{"formula": "NiPtSe4", "sg": "#10", "xc": "r2SCAN+rVV10", "bulk modulus B [GPa]": 40.8}